Calculated properties

film of cubic boron nitride (111)A on Ca$_3$VN$_3$(010), fit 4 by r²SCAN+rVV10 with HSE06 band edges => valence band discontinuity ΔE$_v$ (positive if higher in BN) -2.61 eV, conduction band discontinuity ΔE$_c$ (positive if higher in BN) 1.28 eV
film of Ba$_2$OTe(001) on AlInN$_2$(100) [wurtzite (11-20)] by r²SCAN+rVV10 with HSE06 band edges => valence band discontinuity ΔE$_v$ (positive if higher in Ba$_2$OTe) 0.260 eV, conduction band discontinuity ΔE$_c$ (positive if higher in Ba$_2$OTe) 0.161 eV
film of barium stannate (100) on lithium fluoride (100) by r²SCAN+rVV10 with HSE06 band edges => valence band discontinuity ΔE$_v$ (positive if higher in BaSnO$_3$) 2.83 eV, conduction band discontinuity ΔE$_c$ (positive if higher in BaSnO$_3$) -6.43 eV
film of calcium oxide (100) on LiC(101) by r²SCAN+rVV10 with HSE06 band edges => valence band discontinuity ΔE$_v$ (positive if higher in CaO) 0.557 eV, conduction band discontinuity ΔE$_c$ (positive if higher in CaO) 1.23 eV